Computed values

reaction IrCp(CO)2* → Ir(CO)2* + (Cp)* on Ir(211) precovered with 5.5 H per nm², 1.82 nm² cell by RPBE//rev-vdW-DF2 (remark: an adsorbate's ring lies on the surface, and has nearly left its metal; the saddle is mainly another motion than the bond's breaking) → forward barrier E_a,fwd, referenced to the adsorbed reactant 0.07 eV
rhombohedral AlLaO3, interstitial arsenic (As_i) diffusion, path: the lowest for long-range travel, charge -1 by r2SCAN (remark: rough, as the host's stress is far from linear; depends on the cell's size; a rival form or path lies close; not checked against measurements) → volume of migration, defined as +∂E_m/∂p 7.5 Å^3, slope of migration energy vs. tensile biaxial strain in the (001) plane -114 meV/%, (∂E_m/∂ε)_min over orientations, uniaxial stress along [100], tension positive -136 meV/%, maximum strain derivative of the migration barrier over orientations, uniaxial stress along [100] (tensile strain positive) 32 meV/%
ferroelectric LiNbO3 (R3c), Fe_i center, with the pure elements as reservoirs by r2SCAN with HSE06 band edges (remark: a lower state may be missing; the guest may have taken a host atom's site; not checked against measurements) → midgap formation energy -1.73 eV, favoured charge state with the Fermi energy at the middle of the band gap 3 e
cubic W (Im-3m), random substitution of tungsten by platinum, 12.0 per 100 lattice sites by PBEsol → minimum interatomic distance r_min for Pt-Pt pairs 2.68 Å, closest Pt···W contact 2.56 Å, minimum interatomic distance r_min for W-W pairs 2.58 Å
gaseous AlMe(NHtBu), name: (tert-butylamido)(methyl)aluminium by binary-encounter-Bethe (BEB) theory on G0W0 levels//ωB97X-D3(BJ) (remark: not checked against measurements) → energy of the electron-impact ionisation cross-section maximum 68 eV
reaction Rh(CH2CHCHCH2)Cp(g) + 15/2 H2(g) → Rh(s) + CH2CHCHCH2(g) + 5 CH4(g) by CCSD(T) with measured sublimation enthalpies → ΔH_r at 298 K -5.36 eV
AlN, Mo_Al center, net spin 0 μB at charge +3 and 1 μB at charge +2 by HSE06 (remark: such values missed their lab check) → energy released on relaxing charge state +3 from the equilibrium geometry of charge state +2 to its own 0.78 eV, Huang–Rhys factor for lattice relaxation after the charge-state change +2 → +3, evaluated in charge state +3 11, effective phonon energy ħΩ in charge state +3, along the +3/+2 configuration coordinate 62 meV, energy released on relaxing charge state +2 from the equilibrium geometry of charge state +3 to its own 0.78 eV, Huang–Rhys factor for lattice relaxation after the charge-state change +3 → +2, evaluated in charge state +2 11, effective phonon energy ħΩ in charge state +2, along the +3/+2 configuration coordinate 61 meV
fragmentation of surface-bound Co(CO)3(NO) into Co(CO)2(NO) and CO adsorbates on Si-terminated CoSi2(111) after preadsorption of 8.1 × 10¹⁴ Cl atoms/cm², 1.12 nm² cell by harmonic transition-state theory on RPBE//rev-vdW-DF2 (remark: the surface itself rearranges; may be too fast, as any rise to the separated fragments isn't counted) → log₁₀ of the reaction probability per gas-surface collision at 300 °C, without blocking by the layer -18.5
rutile GeO2, Va_O-Cl_O pair, in the lowest form on its migration path by HSE06 (remark: the pair may not be bound; a rival form or path lies close; not checked against measurements) → charge-state +3 relaxation volume, Fermi level pinned to the valence band edge 16.4 Å^3, relaxation volume in charge state +3 with the Fermi level at the conduction band minimum 41.8 Å^3
a-InGaO (In:Ga = 1:5), O atom (bonded to 1 In and 2 Ga; to 2 In and 1 Ga without the defect; 3.46 Å from the defect) at interstitial H (charge -1; as a hydroxyl; nearest metals Ga at 2.4 Å, In at 2.6 Å, Ga at 2.6 Å, Ga at 2.9 Å and In at 3.2 Å) by r2SCAN (remark: not checked against measurements; a learned potential made the glass; metals trap two of the electrons, and in HSE06 such forms are almost never as stable as charge +1; includes a lasting rearrangement of the glass; without the cell's charged background, about 0.2 eV higher per unit of positive charge; with the core hole its sign may differ) → O 1s binding energy shift without final-state effects, relative to the O average in the defect-free film -0.78 eV, ΔE_B(O 1s, initial state) with respect to the same site in the defect-free cell -0.60 eV
aqueous-phase H2O2/NH3 oxidation of the Si–Si bond in a SiH2(OH)-SiH3 cluster representing silicon, 3 further explicit waters, etchant at 1 mol/L, its parts already together, multistep oxidation by DLPNO-CCSD(T)/CBS//B3LYP-D4 plus ωB97M-V/SMD solvation (remark: this method missed its lab check) → Gibbs free energy of the reactant complex relative to the separated reactants at 25 °C 22.5 kJ/mol, Gibbs free energy of the first transition state (Si-O bond formation and H transfer) relative to the separated reactants at 25 °C 44.4 kJ/mol, ΔG(separated reactants → intermediate adduct) at 25 °C 38.7 kJ/mol, G_rel of TS2 (Si–O formation + Si–Si scission + O–O scission + H transfer, 25 °C, zero at isolated reactants) 50.6 kJ/mol, Gibbs free energy of the product complex relative to the separated reactants at 25 °C -525.0 kJ/mol
ZrO2(-111) (monoclinic, hydroxylated, bridging OH at 4.5 nm⁻²), C atom (bonded to 2 H and 2 C; one of 2 alike) of intact adsorbed BuPO3H2, coverage 0.75 per nm² by r2SCAN ΔSCF on r2SCAN+rVV10 geometries (remark: not checked against measurements; at best metastable, as a reacted form is lower) → core-level C 1s binding-energy shift (relative to C bonded to 2 H and 2 C in gaseous BuPO3H2, a mean over 2 such atoms) -0.63 eV, initial-state part of the C 1s shift (relative to C bonded to 2 H and 2 C in gaseous BuPO3H2, a mean over 2 such atoms) 0.01 eV, final-state (screening) part of the C 1s shift (relative to C bonded to 2 H and 2 C in gaseous BuPO3H2, a mean over 2 such atoms) -0.64 eV